Calculated properties

MACE-MPA-0 (machine-learned potential) gives intermetallic Ca2Au2Cu in Immm, No. 71 an isotropic shear modulus μ (Hill approximation) of 16.97 GPa, a Hill-averaged Young's modulus of 46.06 GPa, a ν_H of 0.357, a longitudinal sound velocity v_l (polycrystalline) of 3.128 km/s, an isotropic aggregate V_S of 1.475 km/s and a Debye temperature Θ_D from the average sound velocity of 174.1 K.